DFT results

A two-dimensional structure of trigonal Pb2Bi2S5 in P-3m1 (1 layer thick) was studied in DFT-HSE06, where its calculated minimum vertical band gap equals 1.421 eV.